Simulation summary

| Formula | Case | Functional | Remark | Result |
|---|---|---|---|---|
| gaseous Ru(Me-amd) | name: (N,N'-dimethylacetamidinato)ruthenium | G0W0@ωB97X-D3(BJ)//ωB97X-D3(BJ) | not checked against measurements; a ground state's spin is unsure | BE of occupied level 19 (levels counted from the highest, degeneracies grouped) 15.2 eV; BE of occupied level 20 (levels counted from the highest, degeneracies grouped) 15.6 eV; BE of occupied level 21 (levels counted from the highest, degeneracies grouped) 15.8 eV; BE of occupied level 22 (levels counted from the highest, degeneracies grouped) 16.8 eV; BE of occupied level 23 (levels counted from the highest, degeneracies grouped) 20.7 eV; BE of occupied level 24 (levels counted from the highest, degeneracies grouped) 22.5 eV |
| gaseous NiCl2(OH2) | name: aquadichloronickel | G0W0@ωB97X-D3(BJ)//ωB97X-D3(BJ) | not checked against measurements | BE of occupied level 19 (levels counted from the highest, degeneracies grouped) 15.3 eV; BE of occupied level 20 (levels counted from the highest, degeneracies grouped) 15.3 eV; BE of occupied level 21 (levels counted from the highest, degeneracies grouped) 15.6 eV; BE of occupied level 22 (levels counted from the highest, degeneracies grouped) 17.5 eV; BE of occupied level 23 (levels counted from the highest, degeneracies grouped) 17.8 eV; BE of occupied level 24 (levels counted from the highest, degeneracies grouped) 21.2 eV |
| gaseous Ir(C5Me5)(CO)2 | name: dicarbonyl(pentamethylcyclopentadienyl)iridium | G0W0@ωB97X-D3(BJ)//ωB97X-D3(BJ) | not checked against measurements | BE of occupied level 19 (levels counted from the highest, degeneracies grouped) 15.5 eV; BE of occupied level 20 (levels counted from the highest, degeneracies grouped) 15.8 eV; BE of occupied level 21 (levels counted from the highest, degeneracies grouped) 16.2 eV; BE of occupied level 22 (levels counted from the highest, degeneracies grouped) 17.3 eV; BE of occupied level 23 (levels counted from the highest, degeneracies grouped) 18.1 eV; BE of occupied level 24 (levels counted from the highest, degeneracies grouped) 18.5 eV |
| gaseous Si(OH)(OEt)3 | name: triethoxy(hydroxy)silane | G0W0@ωB97X-D3(BJ)//ωB97X-D3(BJ) | - | BE of occupied level 19 (levels counted from the highest, degeneracies grouped) 18.5 eV |
| gaseous Pt(vtms)(CO)2 | name: dicarbonyl(vinyltrimethylsilane)platinum | G0W0@ωB97X-D3(BJ)//ωB97X-D3(BJ) | not checked against measurements | BE of occupied level 19 (levels counted from the highest, degeneracies grouped) 19.2 eV; BE of occupied level 20 (levels counted from the highest, degeneracies grouped) 21.9 eV; BE of occupied level 21 (levels counted from the highest, degeneracies grouped) 22.8 eV; BE of occupied level 22 (levels counted from the highest, degeneracies grouped) 23.9 eV; BE of occupied level 23 (levels counted from the highest, degeneracies grouped) 35.0 eV |
| gaseous Pt(CO)3(SMe2) | name: tricarbonyl(dimethyl sulfide)platinum | G0W0@ωB97X-D3(BJ)//ωB97X-D3(BJ) | not checked against measurements | BE of occupied level 19 (levels counted from the highest, degeneracies grouped) 25.8 eV; BE of occupied level 20 (levels counted from the highest, degeneracies grouped) 34.5 eV |
| gaseous IrCp(C2Me2)(CO) | name: (2-butyne)(carbonyl)(cyclopentadienyl)iridium | G0W0@ωB97X-D3(BJ)//ωB97X-D3(BJ) | not checked against measurements | BE of occupied level 19 (levels counted from the highest, degeneracies grouped) 18.2 eV; BE of occupied level 20 (levels counted from the highest, degeneracies grouped) 18.2 eV; BE of occupied level 21 (levels counted from the highest, degeneracies grouped) 18.3 eV; BE of occupied level 22 (levels counted from the highest, degeneracies grouped) 21.7 eV; BE of occupied level 23 (levels counted from the highest, degeneracies grouped) 22.9 eV; BE of occupied level 24 (levels counted from the highest, degeneracies grouped) 23.4 eV |
| gaseous Zr(NEt2)2 | name: bis(diethylamido)zirconium | G0W0@ωB97X-D3(BJ)//ωB97X-D3(BJ) | not checked against measurements; a ground state's spin is unsure; spin-contaminated | BE of occupied level 19 (levels counted from the highest, degeneracies grouped) 20.7 eV; BE of occupied level 20 (levels counted from the highest, degeneracies grouped) 22.7 eV; BE of occupied level 21 (levels counted from the highest, degeneracies grouped) 24.3 eV; BE of occupied level 22 (levels counted from the highest, degeneracies grouped) 27.0 eV; BE of occupied level 23 (levels counted from the highest, degeneracies grouped) 35.5 eV |